We ran MACE-MPA-0 (machine-learned potential) on HfZrO4 (I-42m) and found that its energy relative to the Pmmn ordering is -0.602 meV per atom.
When NiFe (C2/c) is calculated with MEAM (force field), the energy relative to the Pmmn ordering is -11.50 meV per atom.